niobium diselenide (P6₃/mmc), using the CuSe₂ cell parameters by HSE06 => calculated Eg 0.00 eV [lab value: unstrained NbSe2 (P63/mmc): band gap = 0 eV (a metal, no gap)]